With r²SCAN+SOC, we obtain for Ga substituting for Zn in La3ZnO6 in Cmc21 (1 in 4) an average DOS within approximately ±0.4 eV of the Fermi level of 0.785 states/eV per atom. Calculations on Bi substituting for W in W2MoReS8 in Imm2 (1 in 4) with SG4 yield an average DOS within approximately ±0.4 eV of the Fermi level of 0.402 states/eV per atom.